| compound | system | theory | remark | result |
|---|---|---|---|---|
| monoclinic (P21/c) HfO2 with Sr on 3.12% of the cation sites and W on 3.12% of the cation sites | stress-free, one quasi-random Hf30SrWO64 cell | HSE06 on r²SCAN+rVV10 geometries | not checked against measurements | calculated VBM–CBM gap (counting any defect levels) 3.69 eV |
| amorphous oxide with a metal composition of In:Ga:Zn = 2:1:1 | Zn atom (bonded to 4 O; to 5 O without the defect; 2.92 Å from the defect) at an O vacancy (charge +2; the missing O was bonded to 3 In and 1 Zn; nearest metals In at 2.2 Å, In at 2.4 Å, In at 2.4 Å, Zn at 2.9 Å and Ga at 3.5 Å) | r2SCAN meta-GGA | not checked against measurements; a learned potential made the glass; includes a lasting rearrangement of the glass; without the cell's charged background, about 0.2 eV higher per unit of positive charge; with the core hole its sign may differ | initial-state Zn 1s core-level binding energy shift relative to the Zn average in the defect-free film -0.22 eV; initial-state chemical shift of the Zn 1s XPS binding energy from the same atom's defect-free value 0.20 eV |
| amorphous In-Ga-Zn oxide (In:Ga:Zn = 2:1:3) | Zn atom (bonded to 4 O and 1 H; to 4 O without the defect; 2.18 Å from the defect) at an O vacancy with one H 2.6 Å away (charge -1; as H on metal; the missing O was bonded to 3 In and 1 Zn; the metals nearest to the vacant site are In at 1.8 Å, Zn at 2.3 Å, In at 2.3 Å, In at 2.6 Å and Zn at 2.8 Å) | r2SCAN meta-GGA | not checked against measurements; a learned potential made the glass; it may ionize in a larger cell; metals trap two of the electrons, and in HSE06 such forms are almost never as stable as charge +1; without the cell's charged background, about 0.2 eV higher per unit of positive charge; with the core hole its sign may differ | initial-state Zn 1s core-level binding energy shift relative to the Zn average in the defect-free film 0.14 eV; initial-state chemical shift of the Zn 1s XPS binding energy from the same atom's defect-free value -0.12 eV |
| hydroxylated (-111) face of monoclinic-phase HfO2 bearing 2.3 terminal and 2.3 bridging OH groups per square nanometer | S atom (bonded to 2 O, and to O of the surface) of intact adsorbed SO2, coverage 0.76 per nm² | r²SCAN ΔSCF on r²SCAN+rVV10 geometries | not checked against measurements; less sure, as electrons probably drifted into a level that the hole pulls down | S 2p3/2 BE shift from S with 2 bonded O neighbors in SO2 vapor -2.28 eV; final-state contribution to the S 2p3/2 core-level shift relative to S bonded to 2 O in gas-phase SO2 -2.23 eV |
| Sn transport along the coincidence interface of Cu(111) with TaN(0001) of WC type, N-terminated | matched at 4:3 surface cells, rotated by 30°, TaN strained by -0.6% and -0.6% | DFT (PBEsol) | the same calculation in r2SCAN missed its lab check; an idealized interface | energy barrier for migration along [-101] of the pair formed by Sn on a Cu site and a Cu vacancy 1.01 eV; energy barrier for migration along [1-21] of the pair formed by Sn on a Cu site and a Cu vacancy 1.01 eV |
| IrCl(CO)3(ads) → Ir(CO)3(ads) + Cl(ads) on Si-terminated IrSi(011), axes b < a < c, at an Ir precoverage of 19.1 nm⁻² | 1.57 nm² cell | harmonic transition-state theory on rev-vdW-DF2 | this method missed its lab check on clean surfaces' barriers; may be too fast, as any rise to the separated fragments isn't counted | log10 of the reactive sticking coefficient at 300 °C 0.0 |
| the reaction CH3CH(CH3)OH* → CH3CH(CH3)O* + H* on Mo(110) precovered with 2.3 (EtCp) per nm² | 1.75 nm² cell | RPBE//rev-vdW-DF2 | any barrier to entering the layer is left out | transition-state energy relative to the gas-phase reactant 1.03 eV |
| amorphous In2O3 with an amorphous HfO2 overlayer | O atom (bonded to 3 In at 2.06 to 2.28 Å; 3.4 Å from the defect's centre; 5.4 Å into the amorphous In2O3 from the interface) at Al on In's site with added H (charge +1; 3.5 Å into the amorphous In2O3 from the interface) in a stack | HSE06 ΔSCF | atoms' shifts narrowly missed their lab check; one small model of the interface; includes a wider rearrangement of the stack | O 1s BE shift vs. the same atom without the defect 0.33 eV |